1. CoSi (P2_13), Br bound to the Si vacancy, Br coordinated by 7 Co and 6 Si: r2SCAN closest Br-Co contact 2.31 Å, closest Br-Si contact 2.79 Å, off-centre distance of bromine from the closest ideal silicon site (vacated) 0.10 Å